Calculated properties

Crystal & Symmetry & Method & Result \\
\hline
IO2F & P212121 & r²SCAN shifted to the HSE06 gap + spin-orbit coupling & refractive index at long wavelengths 2.07; electronic permittivity 4.29; refractive index at 589 nm 2.14; birefringence at long wavelengths 0.133; birefringence at 589 nm 0.149; Abbe number 20 \\
Ti3SeCl7 & P3 & r²SCAN+U+rVV10 shifted to the HSE06 gap & refractive index at long wavelengths 2.12; electronic permittivity 4.51; refractive index at 589 nm 2.34; birefringence at long wavelengths 0.161; birefringence at 589 nm 0.334; onset of direct absorption at 1 per μm 2.47 eV \\
MnGa2PuO8 & Cmmm & r²SCAN shifted to the HSE06 gap & refractive index at long wavelengths 2.53; electronic permittivity 6.38; refractive index at 589 nm 2.86; birefringence at long wavelengths 0.413; birefringence at 589 nm 0.588; onset of direct absorption at 1 per μm 2.11 eV \\
TbAgTe$_{2}$ & P$\bar{4}$2$_{1}$m, tetragonal & r²SCAN+rVV10 shifted to the HSE06 gap & refractive index at long wavelengths 3.08; electronic permittivity 9.51; refractive index at 589 nm 3.76; birefringence at long wavelengths 0.088; birefringence at 589 nm 0.091; onset of direct absorption at 1 per μm 1.91 eV \\
AgBiS$_{2}$ & R$\bar{3}$m, rhombohedral & r²SCAN shifted to the HSE06 gap & refractive index at long wavelengths 3.75; electronic permittivity 14.1; refractive index at 589 nm 5.03; birefringence at long wavelengths 0.192; birefringence at 589 nm 0.785; onset of direct absorption at 1 per μm 1.85 eV \\
Tl$_{3}$AtBr$_{2}$ & Immm, orthorhombic & r²SCAN shifted to the HSE06 gap + spin-orbit coupling & refractive index at long wavelengths 2.49; electronic permittivity 6.22; refractive index at 589 nm 2.92; birefringence at long wavelengths 0.043; birefringence at 589 nm 0.146; onset of direct absorption at 1 per μm 1.85 eV \\
Tl3La3HfS8 & R-3m & r²SCAN+rVV10 shifted to the HSE06 gap & refractive index at long wavelengths 2.51; electronic permittivity 6.30; refractive index at 589 nm 2.72; birefringence at long wavelengths 0.014; birefringence at 589 nm 0.036; onset of direct absorption at 1 per μm 2.82 eV \\
KCoRuCl$_{6}$ & C2, monoclinic & r²SCAN+U+rVV10 shifted to the HSE06 gap & refractive index at long wavelengths 1.86; electronic permittivity 3.45; refractive index at 589 nm 1.96; birefringence at long wavelengths 0.090; birefringence at 589 nm 0.154; onset of direct absorption at 1 per μm 2.22 eV \\
TlW(PO$_{4}$)$_{2}$ & P$\bar{1}$, triclinic & r²SCAN+U shifted to the HSE06 gap & refractive index at long wavelengths 1.94; electronic permittivity 3.76; refractive index at 589 nm 1.95; birefringence at long wavelengths 0.047; birefringence at 589 nm 0.228; onset of direct absorption at 1 per μm 1.82 eV \\
Ag$_{3}$CuSe$_{2}$ & I4$_{1}$32, cubic & r²SCAN shifted to the HSE06 gap & refractive index at long wavelengths 3.40; electronic permittivity 11.6; refractive index at 589 nm 3.36; onset of direct absorption at 1 per μm 0.87 eV; calculated onset above band gap 0.30 eV; onset of direct absorption at 10 per μm 1.55 eV \\
K$_{2}$GeSe$_{3}$ & P$\bar{1}$, triclinic & r²SCAN+rVV10 shifted to the HSE06 gap & refractive index at long wavelengths 2.13; electronic permittivity 4.54; refractive index at 589 nm 2.26; birefringence at long wavelengths 0.112; birefringence at 589 nm 0.123; Abbe number 9.8 \\
CsRa2Co2F9 & R3m & r²SCAN+U shifted to the HSE06 gap & refractive index at long wavelengths 1.59; electronic permittivity 2.54; refractive index at 589 nm 1.61; birefringence at long wavelengths 0.009; birefringence at 589 nm 0.010; Abbe number 81 \\